Calculated properties

| Compound | Symmetry | Method | ΔE_f [eV per atom] |
|---|---|---|---|
| cubic F₆VZr | Fm-3m | r2SCAN | -3.67 |
| rhombohedral B₂Ca₃Rh₇ | R-3m | r2SCAN | -0.53 |